Calculated properties

Crystal & Space group & Case & Theory & Result \\
\hline
WPd8 & I4/mmm & (110) surface, 17.4 Å film & EAM (force field) & γ_surf 1.4 J m-2 \\
trigonal Mg2SeTe & P3m1, #156 & - & revTPSS & volume 30 Å³/atom \\
Ti3MnRh2 & P4/mmm & Zr substituting for Ti (14-fold site), 1 in 12 & PET-OMat-S (machine-learned potential) & substitution energy E_sub 0.5 eV \\
Ta3Mo2 & P4/mmm & neutral O interstitial, 40-atom cell, Ta-rich & r2SCAN+D3(BJ) & energy of formation -3.2 eV \\